First-principles data

r²SCAN+rVV10 run on otherwise H-saturated Si(001)-2×1 with one Ge surface layer, band of the scissor of SiH2 bonded to two Ge (one mode per cell) at the reacting site before the step SiH2* → Si* + H2(g) (bridging the two atoms of one dimer (Ge and Ge)), simulation cell of 2.4 nm² finished: harmonic frequency = 889 cm^-1, harmonic frequency with H replaced by D = 647 cm^-1
r²SCAN+rVV10 run on a-InGaZnO4, bare surface, band of the Ga-O stretch of O bonded to Al and Ga (mixed with the Al-O stretch of O bonded to Al and Ga; one mode per cell) at the reacting site after the step AlMe2* → AlMe* + Me* (earlier: AlMe3 monomer dissociates at its bond to Me), simulation cell of 1.2 nm² (remark: such values missed their lab check in r2SCAN+rVV10; one small patch, and a learned potential made the glass; the product may have lower forms) finished: harmonic frequency = 535 cm^-1
GGA-PBEsol run on α-cristobalite SiO2(101) with 4.9 single silanols per nm², band of the Si-O stretch of OH bonded to Si (mixed with the bend of OH bonded to Si; motion of the slab's own bonds; the higher in wavenumber of 2 such; 2 modes per cell) at the reacting site after the step O-H* + Hf(MeCp)2Me(OMe) → O-Hf(MeCp)2Me* + MeOH, 1.6 nm² cell (remark: such values missed their lab check in r2SCAN+rVV10; the product may have lower forms) finished: intensity-weighted mean harmonic frequency = 964 cm^-1
r²SCAN+rVV10 run on otherwise hydrogen-terminated Ge(110) surface, band of the Ge-H stretch of GeH bonded to three Ge (2 modes per cell) beside the reacting site before the step B2H6(g) → BH3* + BH3(g) (at two bonded surface atoms (bare Ge and bare Ge)), simulation cell of 1.4 nm² finished: intensity-weighted mean harmonic frequency = 2034 cm^-1, anharmonic frequency (Morse estimate) = 1953 cm^-1, harmonic frequency with H replaced by D = 1448 cm^-1
r²SCAN+rVV10 run on uncovered (0001) face of ruthenium, loss peak (mostly the C-H stretch of CH3 bonded to N; the 2nd highest in wavenumber of 3 such) in the infrared difference spectrum (after less before, reacting groups only, field normal to the surface, 20 cm-1 line width) of the step NMe2* → NMe* + CH3* (earlier: NMe2 is adsorbed alone), simulation cell of 1.0 nm² (remark: such values missed their lab check in r2SCAN+rVV10; the product may have lower forms) finished: harmonic frequency = 2808 cm^-1
rev-vdW-DF2 run on clean Si0.5Ge0.5(001) with the 2×1 reconstruction, band of the bend of SiH bonded to two Ge and Si (2 modes per cell) at the reacting site after the step Si2H6(g) → Si2H5* + H* (at the two atoms of one dimer (bare Si and bare Si)), simulation cell of 2.5 nm² (remark: the product may have lower forms) finished: intensity-weighted mean harmonic frequency = 582 cm^-1
r²SCAN+rVV10 run on hydroxyl-terminated hexagonal La2O3(0001) with a surface OH density of 10.0 nm⁻², band of the O-H stretch of OH bonded to three La (3 modes per cell) at the reacting site after the step O-H* + MoO2Cl2 → O-MoO2Cl* + HCl, simulation cell of 1.2 nm² (remark: such values missed their lab check in r2SCAN+rVV10; one of several forms of this termination; the product may have lower forms) finished: intensity-weighted mean harmonic frequency = 3784 cm^-1, anharmonic frequency (Morse estimate) = 3596 cm^-1, harmonic frequency with H replaced by D = 2754 cm^-1
rev-vdW-DF2 run on (10-10) face of AlN whose topmost Al atoms each carry one OH and whose topmost N atoms each carry one H, band of the torsion of OH bonded to Al (one mode per cell) at the reacting site after the step O-H* + SiMe3(NMe2) → O-SiMe3* + HNMe2, simulation cell of 0.9 nm² (remark: the product may have lower forms; less sure, as it couples to atoms that were held) finished: harmonic frequency = 589 cm^-1
PBEsol at r²SCAN's lattice run on 4H-SiC, defect pair of an arsenic-on-silicon substitution and a nitrogen interstitial, 4H polytype, charge +1, C1 symmetry, local vibrational mode: the 3rd highest of 4 (remark: may lie within the host's longitudinal optical band) finished: harmonic vibrational frequency = 985 cm^-1
r²SCAN+rVV10 run on hydroxylated monoclinic HfO2(001), with 7.6 bridging OH per nm², band of the bend of OH bonded to two Hf (the 2nd highest in wavenumber of 3 such; 3 modes per cell) at the reacting site after the step O-H* + O-MoO2Cl* → (O)2MoO2* + HCl (earlier: MoO2Cl2 binds at O-H and loses Cl as HCl), 1.1 nm² cell (remark: such values missed their lab check in r2SCAN+rVV10; the product may have lower forms) finished: intensity-weighted mean harmonic frequency = 755 cm^-1, harmonic frequency with H replaced by D = 552 cm^-1
GGA-PBEsol run on (10-10) surface of β-Si3N4 bearing 4.5 NH2 and 4.5 NH per square nanometer, band of the N-H stretch of hydrogen-bonded NH bonded to two Si (one mode per cell) at the reacting site after the step N-H* + SiMe3(NMe2) → N-SiMe3* + HNMe2, simulation cell of 1.3 nm² (remark: such values missed their lab check in r2SCAN+rVV10; the product may have lower forms) finished: harmonic frequency = 3177 cm^-1
r²SCAN run on cubic Y2O3, defect pair of an aluminum-on-yttrium substitution and a hafnium-on-yttrium substitution, charge 0, C1 symmetry, local vibrational mode: the highest of 2 found about its light atoms, mainly a stretch of O-Al (remark: its lab check passed, but had no case like this) finished: harmonic vibrational frequency = 692 cm^-1
r²SCAN+rVV10 run on uncovered (111) face of rhodium, band of the rock of CH3 bonded to In (the 2nd highest in wavenumber of 3 such; one mode per cell) at the reacting site after the step InMe3 → InMe2* + Me*, simulation cell of 1.0 nm² (remark: such values missed their lab check in r2SCAN+rVV10; the product may have lower forms) finished: harmonic frequency = 664 cm^-1, harmonic frequency with H replaced by D = 500 cm^-1
GGA-PBEsol run on bare Mo(110), band of the bend of CH bonded to two C and Mo (the lower in wavenumber of 2 such; one mode per cell) at the reacting site after the step RuCp2 → Ru(C5H5)* + C5H5*, 1.1 nm² cell (remark: such values missed their lab check in r2SCAN+rVV10; the product may have lower forms) finished: harmonic frequency = 634 cm^-1
r²SCAN run on cubic AlAs, oxygen-on-arsenic substitution, charge -1, Cs symmetry, local vibrational mode: the 8th highest of 8, mostly of atoms other than the defect's O, in a phonon gap (remark: its lab check passed, but had no case like this) finished: harmonic vibrational frequency = 226 cm^-1, harmonic LVM frequency with the defect's ¹⁶O replaced by ¹⁸O = 225 cm^-1
r²SCAN+rVV10 run on W(110), with half a layer of O in threefold hollows (2×1), band of the Si-O stretch of O bonded to Si and three W (mixed with the symmetric W-O stretch of O bonded to Si and three W; one mode per cell) at the reacting site after the step SiMe3(NMe2) → SiMe3* + NMe2*, 1.1 nm² cell (remark: such values missed their lab check in r2SCAN+rVV10; the product may have lower forms) finished: harmonic frequency = 741 cm^-1, harmonic frequency with H replaced by D = 747 cm^-1
r²SCAN run on hexagonal GaN, defect pair of a tin-on-gallium substitution and a fluorine interstitial, charge +1, C1 symmetry, local vibrational mode: the highest of 3, mostly of atoms other than the defect's F (remark: may lie within the host's longitudinal optical band) finished: harmonic vibrational frequency = 759 cm^-1
rev-vdW-DF2 run on uncovered (111) face of aluminum, band of the bend of CH bonded to two C and Ru (mixed with the C-C stretch of CH bonded to two C and Ru; the 4th highest in wavenumber of 6 such; 2 modes per cell) at the reacting site after the step RuCp2 → Ru(C5H5)* + C5H5*, simulation cell of 1.1 nm² (remark: such values missed their lab check in r2SCAN+rVV10; the product may have lower forms) finished: intensity-weighted mean harmonic frequency = 983 cm^-1
RPBE at r²SCAN's lattice run on cubic Sc2O3 (Ia-3, no. 206), defect pair of an oxygen vacancy defect and a hydrogen interstitial, charge +1, C1 symmetry, local vibrational mode: the 3rd highest of 3 (remark: the H fills the vacancy) finished: harmonic vibrational frequency = 886 cm^-1
RPBE at r²SCAN's lattice run on rock salt MgO, defect pair of a boron-on-magnesium substitution and a boron-on-magnesium substitution, charge -1, C2v symmetry, local vibrational mode: the highest of 5, shared by the defect's B and B (remark: its lab check passed, but had no case like this) finished: harmonic vibrational frequency = 1413 cm^-1
PBEsol at r²SCAN's lattice run on beta-Ga2O3 (C2/m, no. 12), defect pair of a germanium-on-gallium substitution and a nitrogen-on-oxygen substitution, charge 0, at a 4-fold site of Ga and a 4-fold site of O, Cs symmetry, local vibrational mode: the only one, mainly a stretch of Ge-N (remark: its lab check passed, but had no case like this) finished: harmonic vibrational frequency = 841 cm^-1
PBEsol at r²SCAN's lattice run on c-BN, defect pair of a carbon-on-nitrogen substitution and a hydrogen interstitial, charge 0, Cs symmetry, local vibrational mode: the highest of 2, mainly a stretch of C-H finished: harmonic vibrational frequency = 3010 cm^-1
GGA-PBEsol run on 2H-WSe2 (P63/mmc), N on Se's site next to Nb on W's site, 2H polytype, at the measured lattice, charge -1, Cs symmetry, local vibrational mode: the 3rd highest of 3 finished: harmonic vibrational frequency = 555 cm^-1
rev-vdW-DF2 run on Ir(111), with a quarter layer of O in fcc hollows (2×2), band of the antisymmetric C-H stretch of CH2 bonded to C and Ir (one mode per cell) at the reacting site after the step Ru(EtCp)2 → C14H17Ru* + H* (Ru(EtCp)2 dissociates at a C-H bond of an ethyl's CH3), 1.0 nm² cell (remark: such values missed their lab check in r2SCAN+rVV10; the product may have lower forms) finished: harmonic frequency = 2984 cm^-1